## gaseous TiF4(CO), name: carbonyltetrafluorotitanium
G0W0@ωB97X-D3(BJ)//ωB97X-D3(BJ) results
remark: not checked against measurements
binding energy of occupied level 7, counted from the highest, with levels of like energy grouped: 17.9 eV
binding energy of occupied level 8, counted from the highest, with levels of like energy grouped: 20.7 eV
binding energy of occupied level 9, counted from the highest, with levels of like energy grouped: 36.4 eV
binding energy of occupied level 10, counted from the highest, with levels of like energy grouped: 36.7 eV